compound, space group, case, functional, remark, result
A15 triniobium germanide, Pm-3n, "ε_[110] = -1.5%, uniaxial", DFT (r2SCAN), "doubtful: the cells may differ in a second way, such as a distortion that only some of them made, so their differences needn't come from the stated change", minimum distance from Ge to its nearest neighbors 2.870 Å
monoclinic ordered Sn0.375Si0.125Ge0.5, Cm, -, DFT (r2SCAN), -, minimum distance from Ge to its nearest neighbors 2.473 Å; longest Ge bond length in the first coordination shell 2.658 Å
monoclinic ordered Sn0.4Ge0.6S0.4Te0.6, Cm, -, hybrid DFT (HSE06), -, minimum distance from Ge to its nearest neighbors 2.444 Å; longest Ge bond length in the first coordination shell 3.317 Å
monoclinic Ge4Sn2S4TeSe, Cm, -, DFT-PBEsol, -, minimum distance from Ge to its nearest neighbors 2.588 Å; longest Ge bond length in the first coordination shell 2.922 Å